Computed values

- amorphous indium gallium zinc oxide with an atomic ratio of In:Ga:Zn = 1:4:1, O atom (bonded to 2 Ga and 1 Zn; 3.02 Å from the defect) at an O vacancy (charge 0; the missing O was bonded to 1 In and 2 Ga; nearest metals Ga at 1.8 Å, In at 1.8 Å, Ga at 2.6 Å, Ga at 3.3 Å and Ga at 3.3 Å): r2SCAN (remark: not checked against measurements; a learned potential made the glass; with the core hole its sign may differ) initial-state O 1s binding-energy shift (relative to its element's mean in the defect-free film) 0.55 eV, initial-state O 1s binding-energy shift (relative to the same atom without the defect) 0.22 eV
- amorphous indium gallium zinc oxide with an atomic ratio of In:Ga:Zn = 10:1:1, O atom (bonded to 4 In; 3.42 Å from the defect) at interstitial H (charge +1; as a hydroxyl; nearest metals In at 2.6 Å, In at 2.6 Å, Zn at 2.7 Å, In at 2.8 Å and In at 3.3 Å): r2SCAN (remark: not checked against measurements; a learned potential made the glass; without the cell's charged background, about 0.2 eV higher per unit of positive charge; with the core hole its sign may differ) initial-state O 1s binding-energy shift (relative to its element's mean in the defect-free film) 0.57 eV, initial-state O 1s binding-energy shift (relative to the same atom without the defect) -0.07 eV
- amorphous indium gallium zinc oxide with an atomic ratio of In:Ga:Zn = 1:1:2, O atom (bonded to 2 In and 2 Zn; 3.13 Å from the defect) at an O vacancy (charge +2; the missing O was bonded to 1 Ga and 3 Zn; nearest metals Zn at 2.2 Å, Zn at 2.3 Å, Zn at 2.3 Å, Ga at 2.7 Å and Zn at 3.2 Å): r2SCAN (remark: not checked against measurements; a learned potential made the glass; without the cell's charged background, about 0.2 eV higher per unit of positive charge; with the core hole its sign may differ) initial-state O 1s binding-energy shift (relative to its element's mean in the defect-free film) 0.47 eV, initial-state O 1s binding-energy shift (relative to the same atom without the defect) 0.39 eV
- amorphous Ga2O3, O atom (bonded to 3 Ga; 2.81 Å from the defect) at an O vacancy (charge +2; the missing O was bonded to 3 Ga; nearest metals Ga at 2.4 Å, Ga at 2.7 Å, Ga at 2.8 Å, Ga at 3.0 Å and Ga at 3.0 Å): r2SCAN (remark: not checked against measurements; a learned potential made the glass; without the cell's charged background, about 0.2 eV higher per unit of positive charge; with the core hole its sign may differ) initial-state O 1s binding-energy shift (relative to its element's mean in the defect-free film) -0.31 eV, initial-state O 1s binding-energy shift (relative to the same atom without the defect) 0.18 eV
- amorphous ternary oxide containing indium and zinc in a mole ratio of 1 to 1, O atom (bonded to 3 In and 1 Zn; 3.05 Å from the defect) at an O vacancy holding one H (charge +1; as H on metal; the missing O was bonded to 3 In; nearest metals In at 1.9 Å, In at 2.3 Å, In at 2.6 Å, Zn at 3.3 Å and Zn at 3.3 Å): r2SCAN (remark: not checked against measurements; a learned potential made the glass; includes a lasting rearrangement of the glass; without the cell's charged background, about 0.2 eV higher per unit of positive charge; with the core hole its sign may differ) initial-state O 1s binding-energy shift (relative to its element's mean in the defect-free film) 0.17 eV, initial-state O 1s binding-energy shift (relative to the same atom without the defect) -0.12 eV
- amorphous In-Ga-Zn oxide (In:Ga:Zn = 2:3:1), O atom (bonded to 2 Ga and 2 Zn; 2.85 Å from the defect) at interstitial H (charge -1; as a hydroxyl; nearest metals Zn at 2.4 Å, Ga at 2.6 Å, In at 2.7 Å, In at 2.8 Å and Ga at 3.0 Å): r2SCAN (remark: not checked against measurements; a learned potential made the glass; it may ionize in a larger cell; metals trap two of the electrons, and in HSE06 such forms are almost never as stable as charge +1; without the cell's charged background, about 0.2 eV higher per unit of positive charge; with the core hole its sign may differ) initial-state O 1s binding-energy shift (relative to its element's mean in the defect-free film) 0.30 eV, initial-state O 1s binding-energy shift (relative to the same atom without the defect) -0.25 eV
- amorphous indium gallium zinc oxide with an atomic ratio of In:Ga:Zn = 3:2:1, O atom (bonded to 2 In and 1 Ga; to 3 In and 1 Ga without the defect; 3.87 Å from the defect) at an O vacancy holding one H (charge -1; as H on metal; the missing O was bonded to 3 In; nearest metals In at 1.9 Å, In at 2.0 Å, In at 2.4 Å, In at 3.0 Å and Ga at 3.5 Å): r2SCAN (remark: not checked against measurements; a learned potential made the glass; metals trap two of the electrons, and in HSE06 such forms are almost never as stable as charge +1; without the cell's charged background, about 0.2 eV higher per unit of positive charge; with the core hole its sign may differ) initial-state O 1s binding-energy shift (relative to its element's mean in the defect-free film) -0.11 eV, initial-state O 1s binding-energy shift (relative to the same atom without the defect) -0.38 eV
- amorphous ternary oxide containing gallium and zinc in a mole ratio of 5 to 1, O atom (bonded to 3 Ga; 2.63 Å from the defect) at interstitial H (charge -1; as H on metal; nearest metals Ga at 1.5 Å, Ga at 2.4 Å, Ga at 2.6 Å, Ga at 3.0 Å and Ga at 3.1 Å): r2SCAN (remark: not checked against measurements; a learned potential made the glass; usually not the lowest form at this charge; without the cell's charged background, about 0.2 eV higher per unit of positive charge; with the core hole its sign may differ) initial-state O 1s binding-energy shift (relative to its element's mean in the defect-free film) -0.37 eV, initial-state O 1s binding-energy shift (relative to the same atom without the defect) -0.02 eV
- amorphous ternary oxide containing gallium and zinc in a mole ratio of 2 to 1, O atom (bonded to 2 Ga and 1 Zn; 3.96 Å from the defect) at interstitial H (charge +1; as a hydroxyl; nearest metals Ga at 2.5 Å, Ga at 2.6 Å, Ga at 2.7 Å, Zn at 2.9 Å and Ga at 2.9 Å): r2SCAN (remark: not checked against measurements; a learned potential made the glass; includes a lasting rearrangement of the glass; without the cell's charged background, about 0.2 eV higher per unit of positive charge; with the core hole its sign may differ) initial-state O 1s binding-energy shift (relative to its element's mean in the defect-free film) 0.12 eV, initial-state O 1s binding-energy shift (relative to the same atom without the defect) 0.30 eV
- amorphous ternary oxide containing indium and zinc in a mole ratio of 1 to 2, O atom (bonded to 2 In and 2 Zn; 3.73 Å from the defect) at an O vacancy holding two H (charge +2; as one H on metal and a hydroxyl; the missing O was bonded to 2 In and 2 Zn; nearest metals In at 2.1 Å, Zn at 2.1 Å, Zn at 2.4 Å, In at 2.8 Å and Zn at 3.0 Å): r2SCAN (remark: not checked against measurements; a learned potential made the glass; without the cell's charged background, about 0.2 eV higher per unit of positive charge; with the core hole its sign may differ) initial-state O 1s binding-energy shift (relative to its element's mean in the defect-free film) 0.09 eV, initial-state O 1s binding-energy shift (relative to the same atom without the defect) -0.04 eV
- amorphous ternary oxide containing indium and gallium in a mole ratio of 1 to 5, O atom (bonded to 1 In and 2 Ga; 3.90 Å from the defect) at an O vacancy holding one H (charge +1; as H on metal; the missing O was bonded to 3 Ga; nearest metals Ga at 1.5 Å, Ga at 1.9 Å, Ga at 3.4 Å, Ga at 3.6 Å and Ga at 3.6 Å): r2SCAN (remark: not checked against measurements; a learned potential made the glass; includes a lasting rearrangement of the glass; without the cell's charged background, about 0.2 eV higher per unit of positive charge; with the core hole its sign may differ) initial-state O 1s binding-energy shift (relative to its element's mean in the defect-free film) 0.18 eV, initial-state O 1s binding-energy shift (relative to the same atom without the defect) -0.03 eV
- amorphous ternary oxide containing indium and gallium in a mole ratio of 1 to 2, O atom (of a hydroxyl; neighbours Ga at 1.95 Å (which has 5 O), Ga at 2.06 Å (5 O), In at 2.39 Å (6 O); H at 0.973 Å; 0.97 Å from the defect) at interstitial H (charge +1; as a hydroxyl; nearest metals Ga at 2.3 Å, Ga at 2.4 Å, In at 2.8 Å, Ga at 3.0 Å and Ga at 3.0 Å): r2SCAN (remark: not checked against measurements; a learned potential made the glass; without the cell's charged background, about 0.2 eV higher per unit of positive charge; with the core hole its sign may differ) initial-state O 1s binding-energy shift (relative to its element's mean in the defect-free film) 1.03 eV, initial-state O 1s binding-energy shift (relative to the same atom without the defect) 1.88 eV